{"compound": "AgMn4O8", "space_group": "Cm", "system": "temperature: 300, mass of: Ag, mass: 45.0", "method": "Boltzmann equation in the hybrid HSE06, with Ag's mass set to 45", "mean width of the phonons, as a share of their frequency, at 300 K by the Boltzmann equation in HSE06, with one element's mass changed [%]": 2.08, "share of the lattice thermal conductivity that is tunnelling between modes at 300 K by the Boltzmann equation in HSE06, with one element's mass changed [%]": 2.38, "share of the heat-carrying phonons' scattering that is by four-phonon collisions at 300 K by the Boltzmann equation in HSE06, with one element's mass changed [%]": 14.1, "free path beyond which half of the heat is carried at 300 K by the Boltzmann equation in HSE06, with one element's mass changed [nm]": 25.2}
{"compound": "KNiO2", "space_group": "C2/m, #12", "system": "temperature: 300, mass of: K, mass: 156.0", "method": "Boltzmann equation in the hybrid HSE06, with K's mass set to 156", "mean width of the phonons, as a share of their frequency, at 300 K by the Boltzmann equation in HSE06, with one element's mass changed [%]": 3.99, "share of the lattice thermal conductivity that is tunnelling between modes at 300 K by the Boltzmann equation in HSE06, with one element's mass changed [%]": 2.96, "share of the heat-carrying phonons' scattering that is by four-phonon collisions at 300 K by the Boltzmann equation in HSE06, with one element's mass changed [%]": 18.6, "free path beyond which half of the heat is carried at 300 K by the Boltzmann equation in HSE06, with one element's mass changed [nm]": 9.1}
{"compound": "Ni(ClO3)2", "space_group": "P21/c", "system": "temperature: 300, mass of: Cl, mass: 79.9", "method": "Boltzmann equation in the hybrid HSE06, with Cl's mass set to 79.9", "mean width of the phonons, as a share of their frequency, at 300 K by the Boltzmann equation in HSE06, with one element's mass changed [%]": 3.49, "share of the lattice thermal conductivity that is tunnelling between modes at 300 K by the Boltzmann equation in HSE06, with one element's mass changed [%]": 12.91, "share of the heat-carrying phonons' scattering that is by four-phonon collisions at 300 K by the Boltzmann equation in HSE06, with one element's mass changed [%]": 30.4, "free path beyond which half of the heat is carried at 300 K by the Boltzmann equation in HSE06, with one element's mass changed [nm]": 16.4}
{"compound": "CuPtF6", "space_group": "P-1, #2", "system": "temperature: 300, mass of: Pt, mass: 72.6", "method": "Boltzmann equation in the hybrid HSE06, with Pt's mass set to 72.6", "mean width of the phonons, as a share of their frequency, at 300 K by the Boltzmann equation in HSE06, with one element's mass changed [%]": 4.54, "share of the lattice thermal conductivity that is tunnelling between modes at 300 K by the Boltzmann equation in HSE06, with one element's mass changed [%]": 11.79, "share of the heat-carrying phonons' scattering that is by four-phonon collisions at 300 K by the Boltzmann equation in HSE06, with one element's mass changed [%]": 11.6, "free path beyond which half of the heat is carried at 300 K by the Boltzmann equation in HSE06, with one element's mass changed [nm]": 8.8}